Formula  Symmetry  Case  experimental value  Theory  Result
monoclinic ordered Cu<sub>2</sub>Sn<sub>0.5</sub>Ge<sub>0.5</sub>Te<sub>3</sub>  Cm  uniaxial strain ∥ [010]: -1%  -  LDA  density of states within about 0.4 eV of the Fermi energy 0.229 states/eV per atom
Nb2V2S5Se3  P3m1  at 3 GPa  -  r²SCAN+D3(BJ)  density of states within about 0.4 eV of the Fermi energy 0.540 states/eV per atom; spin polarization around the Fermi energy 45.83 %; maximum atom-resolved spin moment 1.277 μ_B
orthorhombic CrRu<sub>2</sub>MgZn  Pmmn  +2.25% isotropic strain within the (100) plane  -  r2SCAN  density of states within about 0.4 eV of the Fermi energy 0.698 states/eV per atom; energy difference ΔE with respect to the unstrained lattice 8.855 meV/atom; direction-averaged in-plane stress σ<sub>ip</sub> (positive for tension) 4.353 GPa
cubic ZrC<sub>12</sub>  Fm-3m  -  -  r2SCAN  density of states within about 0.4 eV of the Fermi energy 0.438 states/eV per atom
tetragonal Mn<sub>2</sub>Pd<sub>3</sub>  I4/mmm  spin-parallel state  Mn2Pd3 (phase not stated): ordered moment = 4.3 μB (for Mn, neutron diffraction)  r2SCAN  density of states within about 0.4 eV of the Fermi energy 0.369 states/eV per atom; spin polarization around the Fermi energy -27.71 %; maximum atom-resolved spin moment 4.144 μ_B
tetragonal CrPtNi<sub>6</sub>  P4/mmm  -  -  PBEsol  density of states within about 0.4 eV of the Fermi energy 1.546 states/eV per atom; maximum atom-resolved spin moment 1.280 μ_B
Ti8CoIr  P21/m  +2.25% shear strain between [001] and [100]  -  r2SCAN  density of states within about 0.4 eV of the Fermi energy 1.182 states/eV per atom; energy difference ΔE with respect to the unstrained lattice 1.666 meV/atom; shear component of the stress tensor 1.493 GPa
monoclinic Li<sub>7</sub>Mn<sub>5</sub>O<sub>12</sub>  P2/m  (100) biaxial strain, ε<sub>∥</sub> = -3%, ε<sub>⊥</sub> = 0  -  OFR2  density of states within about 0.4 eV of the Fermi energy 0.214 states/eV per atom; spin polarization around the Fermi energy -99.87 %; maximum atom-resolved spin moment 2.296 μ_B